DFT results

We ran r2SCAN+rVV10 on Ir(111) precovered with 0.25 ML O at fcc hollow sites in a (2×2) arrangement, plus 11.8 adsorbed F per nm² (1.02 nm² cell) (remark: a rebuilt layer, which a real surface needn't reach; from a provisional projection; r2SCAN+rVV10's magnetism here may be an artefact) and found that its mean ICOHP per F-Ir bond, added F with 1 Ir neighbors is -4.43 eV and its ICOBI-derived mean bond order of F–Ir bonds formed by added F having 1 Ir in the first coordination shell is 0.51.
We ran rev-vdW-DF2 on the reaction Rh(MeCp)(chd)* → Rh(cyclo[C(CH2)CHCHCHCH])(chd)* + H* on Rh(211) precovered with 11.2 H per nm² (1.78 nm² cell, chd: 1,3-cyclohexadiene) (remark: this method missed its lab check on clean surfaces' barriers; the saddle has no imaginary mode on a rigid slab) and found that its E_TS − E(gas-phase reactant) is -1.64 eV and its ΔΔE_TS (covered − clean, each vs. gas phase) is 1.04 eV.
We ran r2SCAN-D4/SMD//B3LYP-D4 with 12 explicit outer waters on the reaction [Sb(H3SiO4)(OH)2] + H4SiO4 ⇌ [Sb(H3SiO4)2(OH)(H2O)] in aqueous solution (ligand, in any protonation state: silicate) (remark: not checked against measurements, and ωB97M-V/SMD's mean absolute error on binding constants is 2.5 log units) and found that its decadic logarithm of K_eq at 25 °C is -0.9.
We ran r2SCAN on r2SCAN+rVV10 geometries on intact adsorbed LaCp3 on adsorbate-free Cu (111) facet (coverage 1.14 per nm²) (remark: at best metastable, as a reacted form is lower) and found that its work function after adsorption is 4.43 eV.
We ran HSE06-D3(BJ)//r2SCAN+rVV10 with a ωB97M-V cluster correction on the reaction O-Ge(OEt)3* + H2O → O-Ge(OH)(OEt)2* + EtOH (co-reactant's ligand exchange; following O-H* + Ge(OEt)4 → O-Ge(OEt)3* + EtOH; the grafted Ge is bonded to one O of the surface) on α-cristobalite SiO2(101) with a single-silanol density of 4.9 nm⁻² (1.63 nm² cell) (remark: r2SCAN+rVV10 missed its lab check on barriers; a higher saddle may lie on the way) and found that its barrier height ΔE‡ referenced to the adsorbed reactant state is 1.06 eV, its E(TS) − E(separated reactants) is 0.32 eV, its E(TS) − E(adsorbed products) is 0.82 eV and its effective activation barrier E_eff (maximum height of any state above any preceding state, desorption included) is 1.10 eV.
We ran LAK on r2SCAN geometries on a Zn atom (bonded to 4 O and 1 H; to 5 O without the defect; 1.78 Å from the defect) at an O vacancy holding two H (charge +2; as one H on metal and a hydroxyl; the missing O was bonded to 2 Ga and 2 Zn; nearest metals Ga at 1.7 Å, Ga at 2.3 Å, Zn at 2.4 Å, Zn at 2.5 Å and Ga at 3.5 Å) in a-GaZnO (Ga:Zn = 2:1) (remark: such values missed their lab check; a learned potential made the glass) and found that its electric quadrupole interaction constant C_Q(⁶⁷Zn) is 12.2 MHz.
When OH adsorbed on bare 4H-SiC(11-20) (coverage 0.93 per nm², intact) is calculated with r2SCAN+rVV10, the surface distortion energy is 0.88 eV, the adsorbate strain energy (distortion/interaction analysis) is 0.00 eV, the interaction energy of the deformed adsorbate and surface is -5.31 eV, the nonlocal vdW term of the adsorption energy is -0.09 eV, the ΔZPVE upon adsorption is 0.15 eV and the largest harmonic wavenumber of the adsorbed species is 3753 cm⁻¹.
When Mn solute in B2Hf (space group P6/mmm) (rich limits set by the pure elements or spontaneous vacancies, ignoring other compounds) is calculated with optB86b-vdW on r2SCAN geometries (remark: not checked against measurements; may not be converged with the cell's size; this route is in doubt), the Hf-rich equilibrium activation enthalpy of interstitial diffusion, with its most stable site as the zero of energy is 6.54 eV and the B-rich equilibrium activation enthalpy of interstitial diffusion, with its most stable site as the zero of energy is 9.67 eV.